DFT results

r2SCAN run on ordered CoIn0.2Al0.8 (P4/mmm) finished: free-carrier plasma frequency = 3.37 eV, rms Fermi velocity ⟨v_F²⟩^(1/2) = 4.55 ×10⁵ m/s, ρ_0 × λ = 21.2 ×10⁻¹⁶ Ω m², minimum unscreened plasma frequency = 3.02 eV, maximum plasma energy ħω_p = 3.52 eV, ρλ along the most favorable axis = 18.9 ×10⁻¹⁶ Ω m²